DFT results

pristine Cu(111), surface Cu atom (bonded to 9 Cu, and to I of the adsorbate; 0.2 Å below the adsorbate-free surface's top heavy atom) beside intact adsorbed IF5, adsorption density 1.14 nm⁻² / RPBE ΔSCF on r²SCAN+rVV10 geometries (remark: its lab check passed, but had no case like this; partly dissociated, with a bond stretched by over 18%) / Cu 2p3/2 core-level binding energy relative to E_F (calibrated against one experimental peak): 933.08 eV / XPS chemical shift of Cu 2p3/2 from the substrate component: 0.27 eV